Within DFT-HSE06, a (110) film of Sr2MgAu (about 8 Å thick (on the ordered crystal's own axes), with Pt for the outermost Au) (remark: doubtful) is found to have a density of states within about 0.2 eV of the Fermi level of 0.598 states/eV per atom.

GaCdAgTe3 in Cm was studied in DFT-r2SCAN, where its computed widest gap near the Fermi level equals 0.282 eV and its computed gap between filled and empty levels equals 0.282 eV.

Neutral interstitial O in LuLaCs2S4 in P-3m1 (32-atom host supercell) was studied in RS-DDH, where its computed widest gap near the Fermi level equals 3.679 eV and its computed gap between filled and empty levels equals 3.679 eV.

Within r2SCAN+rVV10, Pd on the Cu site (next to 12 Co, 3 Cu and 1 Nb) in Cu2Co8NbTi in Cm (1 in every 6 substituted) (remark: doubtful) is found to have a density of states within about 0.4 eV of the Fermi level of 0.976 states/eV per atom, a spin polarisation near the Fermi level of -45.10 %, a net spin moment of the cell of 35.74 μB and a largest spin moment on one atom of 1.979 μB.

Within DFT-r2SCAN, Ag on the Mn site (next to 1 Fe, 1 Mn, 8 Ni and 2 Pt) in Ni8Pt3Fe3Mn2 in Pm (1 in every 4 substituted) is found to have a density of states within about 0.4 eV of the Fermi level of 0.642 states/eV per atom, a spin polarisation near the Fermi level of -50.33 %, a net spin moment of the cell of 43.6 μB and a largest spin moment on one atom of 3.902 μB.

InRh2Ba(11-20) surface in R-3m (film thickness 6.9 Å) was studied in DFT-HSE06, where its computed band gap equals 0.0 eV.

Se on the P site in Fe2SrP4 in I4/mmm (1 in every 16 substituted) was studied in SG4, where its density of states within about 0.4 eV of the Fermi level equals 0.573 states/eV per atom.

A neutral native In interstitial in In7Ni3 in Im-3m (40-atom host supercell) was studied in DFT-r2SCAN, where its largest shift of a host atom equals 2.683 Å.

Within DFT-PBEsol, VAg2KO4(100) surface in I-42m (film thickness 14.5 Å) is found to have an electron affinity of 4.2 eV.

A (001)-oriented film of ZnZr2C (thickness t ≈ 9 Å (ordered-cell indices)) was studied in DFT-r2SCAN, where its work function equals 3.8 eV.

Within DFT-r2SCAN, ordered In0.375Ga0.625As0.875Sb0.125 in Pm is found to have a formation energy of -0.4 eV/atom.

Cd substituting for Al in monoclinic AlNbO4 in C2/m (1 in 6) was studied in DFT-r2SCAN, where its computed widest gap near the Fermi level equals 3.183 eV and its computed gap between filled and empty levels equals 0.563 eV.

Within MS-PBEl, Cu3AgCo3 in R3m is found to have a net magnetic moment of 0.7 μB/atom.

ordered AlP0.5As0.5 in C2/m was studied in DFT-r2SCAN, where its density of states within about 0.4 eV of the Fermi level equals 0.176 states/eV per atom.

Ba on the Cs site in AuCs2H5 in I4mm (1 in every 8 substituted) was studied in DFT-HSE06 (remark: doubtful: a missing or small moment may come from starting with too little spin, or none), where its net spin moment of the cell equals 0.000 μB and its largest spin moment on one atom equals 0.000 μB.

KSr2Nb3O9 in P-3m1 was studied in DFT-r2SCAN, where its density of states within about 0.4 eV of the Fermi level equals 0.207 states/eV per atom.